Calculated properties

formula; symmetry; system; method; remark; result
trigonal InSnO3; P-31m, No. 162; -; ensemble Monte Carlo (on r²SCAN's valleys corrected by HSE06); -; "maximum electron drift velocity 2.91 10⁷ cm/s; applied field needed to bring electrons to 90% of their highest drift velocity 180 kV/cm; μ_e along the field (Monte Carlo) 370 cm²/(V s); average energy per electron in an electric field of 100 kV/cm 0.078 eV; electron v_avg from x = 0 to 50 nm under an applied field of 100 kV/cm 1.77 10⁷ cm/s; electron v_d (100 kV/cm) 1.91 10⁷ cm/s"
orthorhombic K2NaAlAs2; Ibam, No. 72; -; r²SCAN; -; incompressibility 25 GPa
Nb3Al2; P4/mbm; (211) surface; r²SCAN; -; surface energy σ 2.30 J/m²
orthorhombic ScInTe3; Cmc2_1, No. 36; -; a fit to the RPA's screening (on r²SCAN's bands); -; screening wavenumber 1.15 Å⁻¹
Ca2AsBr; R-3m; (0001) surface; r²SCAN+rVV10; may be polar; surface energy σ 0.92 J/m²
monoclinic Sr(IO3)2·H2O; P2_1/c, No. 14; gap: HSE06, wavelength: 589, thickness: 500; r²SCAN; -; calculated Kane energy E_P of the lowest direct interband transition 0.26 eV
monoclinic Al10Si2O19; Pm, No. 6; -; r²SCAN; -; "shear modulus G 69 GPa; Young's modulus 176 GPa"
hexagonal BaSn3O4; P-62c, No. 190; -; r²SCANh; -; "calculated smallest direct band-gap energy E_g,dir 2.71 eV; calculated E_g (with SOC) 2.70 eV; density 5.96 g/cm³; formation energy with respect to competing phases 49 meV/atom"